DFT results

We ran DFT (PBEsol) on Cd substituting for Pd in Y3PdAg2 in P-3m1 (1 in 6) and found that its density of states within about 0.4 eV of the Fermi energy is 0.719 states/eV per atom.
We ran r²SCAN+D3(BJ) on WV2MoSe8 in Cm and found that its density of states within about 0.4 eV of the Fermi energy is 0.381 states/eV per atom.
We ran r2SCAN meta-GGA on a tin-on-antimony substitution (Sn_Sb) in Sr2Pd4P3Sb in P-4m2 (1 of 4 replaced) and found that its density of states within about 0.4 eV of the Fermi energy is 0.480 states/eV per atom.
We ran DFT (PBEsol) on Sc4BBr3Cl2 in P-1 and found that its density of states within about 0.4 eV of the Fermi energy is 0.390 states/eV per atom.
We ran r²SCAN+SOC on an indium-on-germanium substitution (In_Ge) in YPt2Ge in Pnma (1 of 8 replaced) and found that its density of states within about 0.4 eV of the Fermi energy is 0.328 states/eV per atom.
We ran DFT-LDA on a neutral yttrium vacancy defect (Vac_Y) in Ca5Y3S8 in R-3m (supercell of 32 atoms) and found that its density of states within about 0.4 eV of the Fermi energy is 0.199 states/eV per atom.
When a vanadium-on-titanium substitution (3-fold site) in Ti4W4C5 in R3m (1 of 8 replaced) is calculated with HSE06 hybrid DFT, the density of states within about 0.4 eV of the Fermi energy is 0.339 states/eV per atom.
When Au6Cu7 in R-3m is calculated with BEEF-vdW, the density of states within about 0.4 eV of the Fermi energy is 0.305 states/eV per atom.
We ran WC on Ag2Au3Sn in C2 and found that its density of states within about 0.4 eV of the Fermi energy is 0.296 states/eV per atom.
We ran HSE06 hybrid DFT on Sn4BiTe5 in R-3m and found that its density of states within about 0.4 eV of the Fermi energy is 0.409 states/eV per atom.
When a neutral silicon vacancy defect (Vac_Si) (site 5 of 6) in GeSi6C6Sn in Cm (supercell of 28 atoms) is calculated with HSE06 hybrid DFT, the density of states within about 0.4 eV of the Fermi energy is 0.009 states/eV per atom.
We ran HSE06 hybrid DFT on α-dicobalt silicide and found that its density of states within about 0.4 eV of the Fermi energy is 0.194 states/eV per atom, its spin polarization near EF is -1.06 % and its maximum site-projected spin moment is 1.827 μB.